Within DFT-LDA, hexagonal HfNbC2 (P-6m2) is found to have a formation energy of -0.57 eV/atom.
Within PBEsol+D3, tetragonal HgS (P42/mnm) is found to have a formation energy of -0.29 eV/atom. When HgS (phase not stated) is measured, the formation enthalpy is -0.301 eV/atom (298 K).
orthorhombic Pt2CuAl (Pmmm) was studied in r2SCAN+rVV10 (remark: doubtful: it includes the strain energy of another functional's geometry), where its formation energy equals -0.74 eV/atom.
Ba3SrAu2O4Br2 (Cm) was studied in SevenNet-l3i5 (machine-learned potential), where its formation energy equals -2.02 eV/atom.
ScNi4In (F-43m) was studied in r2SCAN meta-GGA, where its formation energy equals -0.41 eV/atom.
monoclinic BaSrBiSbO6 (Cm) was studied in rev-vdW-DF2, where its formation energy equals -2.26 eV/atom.
Within PET-MAD-S 1.6 (machine-learned potential), trigonal AgGaPH (P3m1) is found to have a formation energy of 0.11 eV/atom.
Al3NPAs (Imm2) was studied in DFT (PBEsol), where its formation energy equals -0.58 eV/atom.
Cd2Pb3S2Te3 (R3m) was studied in PET-OMAD-S+D3(BJ) (machine-learned potential), where its formation energy equals -0.23 eV/atom.
rhombohedral Mg2Zn3STe4 (R3m) was studied in DFT-LDA, where its formation energy equals -0.60 eV/atom.
monoclinic SnGe3C2 (Cm) was studied in SevenNet-0 (machine-learned potential) (remark: doubtful: it relaxed to a cell whose proportions differ from the given one's by over 8%), where its formation energy equals 0.48 eV/atom.
Within r2SCAN meta-GGA, orthorhombic MgSn3O4 (Cmcm) (remark: doubtful: it includes the strain energy of another functional's geometry) is found to have a formation energy of -1.47 eV/atom.